Computed values

With ωB97M-V//r2SCAN+rVV10, we obtain for tricarbonyl(1,3-cyclohexadiene)ruthenium adsorbed on amorphous SiO2 with 4.1 OH per nm² (1.45 nm² cell) (remark: not checked against measurements; one patch of a glass that a learned potential made; the slab has a lower form) a molecular ΔE_ads (negative for binding) of -0.96 eV.